Computed values

Cl₆K₂NaSb in No. 14 | HSE06 | computed least direct gap: 4.27 eV | computed band gap with spin-orbit coupling: 4.01 eV | computed least direct gap with spin-orbit coupling: 4.09 eV
C₄H₈Cl₂O in No. 15 | r²SCAN+rVV10 | computed least direct gap: 4.13 eV
Ba₂BiS₅Sb in No. 36 | HSE06 | computed least direct gap: 1.34 eV | computed band gap with spin-orbit coupling: 0.26 eV | computed least direct gap with spin-orbit coupling: 1.19 eV
BaCClNS in No. 11 | HSE06 | computed least direct gap: 5.38 eV | computed band gap with spin-orbit coupling: 5.24 eV